First-principles data

[HSE06 on r²SCAN geometries] a-In-Zn-O (cation ratio In:Zn = 1:3), O atom (bonded to 3 In and 1 Zn; 2.77 Å from the defect) at interstitial H (charge +1; as a hydroxyl; nearest metals Zn at 2.4 Å, Zn at 2.5 Å, Zn at 2.5 Å, Zn at 2.5 Å and In at 2.6 Å) (remark: such values missed their lab check; a learned potential made the glass): ¹⁷O quadrupole coupling C_Q (eQV_zz/h) = -2.35 MHz
[DFT-HSE06] wurtzite ZnO (space group P63mc), Cu on Zn's site, charge 0, spin 1/2, about Cs symmetry, nucleus: Cu with 4 O at 1.89 to 2.01 Å, part of the defect and with the most spin (remark: transition-metal guests' couplings missed their lab check; its structure isn't quite that of the measured centre; the orbital term is left out, and may be large): axial hyperfine parameter b of copper-63 (A∥ = a_iso + 2b) = 305 MHz
[r²SCAN+rVV10] clean Si(001)-2×1 with a single Sn atom immediately beneath the site, reaction PH3(g) → PH2* + H* (dissociative adsorption) at the two atoms of one dimer (bare Si and bare Si), lateral cell area of 2.36 nm²: formed P-Si bond length in the final state (FS) = 2.27 Å, formed H-Si bond length in the final state (FS) = 1.49 Å
[LAK + Landauer transport] the D022 Al3Ti(112) / 7.3 Cl atoms per nm² / D022 Al3Ti(112) junction, listed from the bottom up, close-packed rows parallel, the two leads aligned (remark: the same calculation in r2SCAN missed its lab check on sharp joins of pure metals; an idealized interface): RA = 6.49 fΩ m², mean electron reflection probability = 77.1 %, Landauer G/A = 0.1187 ×10¹⁵ S/m²
[PBEsol ΔSCF on HSE06 geometries] amorphous SiO2 film on a β-Ga2O3(-201) substrate, Ga atom (bonded to 4 O at 1.83 to 1.88 Å; 5.2 Å into the β-Ga2O3 from the interface) in a stack (remark: atoms' shifts narrowly missed their lab check; one small model of the interface): Ga 2p XPS chemical shift from the mean line in the interior of the β-Ga2O3 layer = 0.07 eV, initial-state part of the Ga 2p shift (relative to the mean line inside the β-Ga2O3) = 0.16 eV, final-state (screening) part of the Ga 2p shift (relative to the mean line inside the β-Ga2O3) = -0.09 eV
[transition-state theory on r²SCAN+rVV10] SiO2 (amorphous, low density), one Kr atom, at the bottleneck of one simulation cell, within a ring of 10 Si and 10 O, centered 2.87 Å from the nearest atom of the unperturbed glass, shortest contact Kr···O 3.01 Å (remark: not checked against measurements; the glass is a bond-switching model; uncertain by an order of magnitude or more; a real film may be far more permeable): base-10 logarithm of the gas permeability of that cell in mol/(m·s·Pa) at 200 °C in the dilute limit = -14.3, base-10 logarithm of the gas permeability of that cell in mol/(m·s·Pa) at 400 °C in the dilute limit = -14.1, base-10 logarithm of the gas permeability of that cell in mol/(m·s·Pa) at 900 °C in the dilute limit = -14.0
[ωB97M-V//ωB97X-D3(BJ)] dissociation of GeF2Cl⁻ into GeFCl⁻ and F in the gas phase (remark: not checked against measurements): dissociation energy at 0 K = 5.73 eV
[LC-ωPBE-D3(BJ)/SMD//B3LYP-D4] scission of the Si-N bond of Si(OH)3-NH2 (a Si3N4 model cluster) by H2F3⁻ in aqueous solution, 3 additional explicit water molecules, 1 M etchant, associative mechanism (remark: this method missed its lab check): relative Gibbs energy of the pre-reactive complex (25 °C, separated reactants as zero) = -3.3 kJ mol⁻¹, ΔG‡(TS1) vs. separated reactants (Si–F formation + H transfer, 25 °C) = 20.6 kJ mol⁻¹, ΔG_IM relative to the sum of the isolated reactants (adduct intermediate, T = 25 °C) = -38.3 kJ mol⁻¹, Gibbs free energy of TS2 (Si–N bond cleavage) relative to the separated reactants at 25 °C = -17.4 kJ mol⁻¹, Gibbs free energy of the product complex relative to the separated reactants at 25 °C = -67.9 kJ mol⁻¹
[PBEsol ΔSCF on r²SCAN+rVV10 geometries] clean AlN(10-10), surface Al atom (bonded to 3 N, and to Cl of the adsorbate; 0.1 Å below the adsorbate-free surface's top heavy atom; one of 2 alike) beside intact adsorbed SiH2Cl2, surface coverage 1.08 nm⁻² (remark: its lab check passed, but had no case like this; its calibration, in a metal, may not carry over; at best metastable, as a reacted form is lower): Al 2p3/2 XPS binding energy referred to the vacuum level of the surface before adsorption and calibrated to a single measured peak = 78.17 eV
[scalar-relativistic PBE0] single gas-phase pair of neutral Ca and Pt atoms, energies in the center-of-mass system, classical scattering by the repulsive branch of the lowest state identified (remark: not checked against measurements): diffusion cross-section Q⁽¹⁾ at E = 100 eV = 4.19 Å², diffusion cross-section Q⁽¹⁾ at E = 300 eV = 2.69 Å², diffusion cross-section Q⁽¹⁾ at E = 1000 eV = 1.52 Å², diffusion cross-section Q⁽¹⁾ at E = 3000 eV = 0.801 Å²
[DFT-r2SCAN] a-Ga-Zn-O (cation ratio Ga:Zn = 5:1), O atom (neighbours Ga at 1.86 Å (which has 3 O), Ga at 1.86 Å (5 O), Ga at 2.00 Å (6 O); 2.69 Å from the defect) at an O vacancy (charge +1; the missing O was bonded to 3 Ga; nearest metals Ga at 1.7 Å, Ga at 1.9 Å, Ga at 2.1 Å, Ga at 2.8 Å and Zn at 3.1 Å) (remark: a learned potential made the glass; this form is never the stable one in HSE06): s-channel spin population in the atom's projector augmented-wave sphere = 0.006 electrons, p-orbital spin population in the atom's PAW sphere = 0.033 electrons
[r²SCAN with semicore states] amorphous InGaZnO_x (In/Ga/Zn molar ratio 4/1/1), In atom (bonded to 6 O at 2.05 to 2.64 Å), quenched structure 4, no defects (remark: such values missed their lab check, which had only other elements; a learned potential made the glass): QCC C_Q for In-115 = 267 MHz
[CCSD(T)//ωB97X-D3(BJ)] gas-phase dissociative ionization e⁻ + BEtCl → BCl + C2H5⁺ + 2 e⁻ (remark: not checked against measurements): thermochemical threshold E_th(0 K) = 10.57 eV
[DFT-r2SCAN] O at the coincidence interface of Rh(111) with N-terminated WC-type TaN(0001), one solute atom per 1.00 nm², matched at 16:13 surface cells, rotated by 13.9°, TaN strained by 1.5% and 1.5% (remark: this method missed its lab check; an idealized interface, with no sites tried inside the TaN; the fracture surfaces are metastable; the host has moments that may be an artifact): solute-induced change in the work of separation per solute atom in the Rice-Wang model, solute on the Rh side after fracture (negative = embrittling) = -1.99 eV, ΔW_sep (solute on the Rh fracture surface) = -0.32 J m⁻²
[RPBE ΔSCF on r²SCAN+rVV10 geometries] clean TiN(100), N atom (bonded to 3 C, and to Ti of the surface) of intact adsorbed NMe3, surface coverage 0.86 nm⁻² (remark: its lab check passed, but had no case like this; the hole is probably overscreened in this small cell): N 1s core-level binding energy (CLBE, Fermi-level reference, aligned to one measured peak) = 401.37 eV, binding energy offset of the nitrogen 1s photoemission peak from the substrate's own peak = 4.15 eV
[r²SCAN+rVV10] Al-doped polar orthorhombic (Pca2_1) Hf0.5Zr0.5O2 with Al on 6.25% of cation sites, compensating vacancies on 1.56% and uncompensated vacancies on 1.56% of the O sites, zero pressure, single Hf15Zr15Al2O62 SQS realization, uniform (no nucleation or domain walls) switching through the tetragonal phase (remark: this method missed its lab check; the tetragonal structure is distorted; real films switch at far lower fields): intrinsic coercive field from max. dE/dP along the path, forward switching = 11.6 MV/cm, intrinsic switching field from the maximum slope of the energy path, backward = 4.3 MV/cm
[r²SCAN on r²SCAN+rVV10 geometries] PSG with a 1:8 P:Si atomic ratio (modeled as Si32P4O74), reaction P=O + NH3 → P(NH2)-OH of one molecule with one P=O bond, at one 1.45 Å bond picked as typical, with the attacked P bonded to 4 O, and the double bond's O to 1 P (remark: not checked against measurements; the glass is a bond-switching model): initial-state energy (molecule next to the bond) referenced to the free gas and the bare glass = -0.22 eV
[PBEsol ΔSCF on r²SCAN+rVV10 geometries] clean (111) surface of iridium, surface Ir atom (bonded to 9 Ir, and to Cl of the adsorbate; level with the adsorbate-free surface's top heavy atom; one of 3 alike) beside reacted SiHCl3 (split into Cl2Si (on Ir), H (on Ir) and Cl (on Ir)), surface coverage 0.98 nm⁻² (remark: its lab check passed, but had no case like this; other products may be lower): Ir 4f7/2 core-level binding energy (CLBE, Fermi-level reference, aligned to one measured peak) = 60.48 eV, binding energy offset of the iridium 4f7/2 photoemission peak from the substrate's own peak = -0.33 eV
[RPBE//rev-vdW-DF2] the reaction Rh(EtCp)(chd)* + O* → Rh(chd)* + cyclo[C(CH2CH3)(O)CHCHCHCH]* on Rh(111), chd: 1,3-cyclohexadiene (remark: this method puts whole depositions too far uphill): reaction energy E_rxn, non-interacting separate adsorbates = -0.86 eV
[LAK on r²SCAN geometries] amorphous InGaZnO_x (In/Ga/Zn molar ratio 3/1/1), Zn atom (bonded to 4 O; to 5 O without the defect; 2.28 Å from the defect) at an O vacancy (charge +2; the missing O was bonded to 2 In and 2 Zn; nearest metals In at 2.0 Å, Zn at 2.3 Å, Zn at 2.3 Å, In at 3.0 Å and Zn at 3.4 Å) (remark: such values missed their lab check; a learned potential made the glass; includes a lasting rearrangement of the glass): ⁶⁷Zn NQCC (C_Q) = 21.6 MHz
[rev-vdW-DF2 on r²SCAN+rVV10 geometries] amorphous organosilicate dielectric (SiCOH) containing one -CH3 group per silicon atom (simulated as Si22C22O33H66), reaction Si-CH3 + HCl → Si-Cl + CH4 of one molecule with one Si-CH3 bond, attack on Si bonded to 3 O and 1 C, cleaving one typical 1.84 Å bond to C that carries 3 H and 1 Si, at 109°, 112° and 112° to that bond (remark: not checked against measurements; the glass is a bond-switching model): initial-state energy (molecule next to the bond) referenced to the free gas and the bare glass = -0.49 eV
[rev-vdW-DF2] CH2OH adsorbate on Ru(10-15) (remark: this method missed its lab check): formation energy w.r.t. CH4(g) + H2O(g) + H2(g) = 0.36 eV
[scalar-relativistic r²SCAN] an isolated pair of neutral Ti and Pd atoms, lowest electronic state found, classical scattering by the repulsive part of the potential, Pd striking Ti at rest, by laboratory energy (remark: not checked against measurements): nuclear stopping cross-section ε_n at an incident energy of 322 eV = 523 eV Å², nuclear stopping cross-section ε_n at an incident energy of 967 eV = 1000 eV Å², nuclear stopping cross-section ε_n at an incident energy of 3223 eV = 1880 eV Å², nuclear stopping cross-section ε_n at an incident energy of 9670 eV = 2900 eV Å²
[DFT-HSE06] Co substituting for Mo in free-standing monolayer 2H-MoTe2 (remark: such sites, shapes and spins missed their lab check): nearest-neighbor Co–Te distance in charge state -2 = 2.58 Å, Bader charge of Co for the defect in charge state -2 = 0.32 e